First-principles data

a lone Ru adatom on the Zn-alloyed W(110) surface, with Zn in 25% of top-layer sites was studied in r²SCAN+rVV10 (remark: the added element's arrangement is assumed), where its distance to the closest W atom at the energetically most favorable site equals 2.41 Å, its vertical adatom height in the most favourable adsorption site, referenced to the clean surface's outermost atom equals 1.51 Å, its q_Bader at the most stable adsorption site equals -0.65 e and its unsigned Hirshfeld spin moment of the adatom in its ground-state adsorption site equals 0.00 μB. a single Co adatom on one layer of pseudomorphic W on Ta(110) was studied in r²SCAN+rVV10 (remark: the added element's arrangement is assumed), where its distance to the closest W atom at the energetically most favorable site equals 2.39 Å, its vertical adatom height in the most favourable adsorption site, referenced to the clean surface's outermost atom equals 1.68 Å, its q_Bader at the most stable adsorption site equals -0.26 e and its unsigned Hirshfeld spin moment of the adatom in its ground-state adsorption site equals 1.87 μB. Within rev-vdW-DF2, a single Si adatom on bare tetragonal W2N(001), of the β-Mo2N type (remark: the surface is metastable, as it has a lower form) is found to have a distance to the closest W atom at the energetically most favorable site of 2.55 Å, a vertical adatom height in the most favourable adsorption site, referenced to the clean surface's outermost atom of 1.26 Å, a q_Bader at the most stable adsorption site of -0.31 e and an unsigned Hirshfeld spin moment of the adatom in its ground-state adsorption site of 0.00 μB.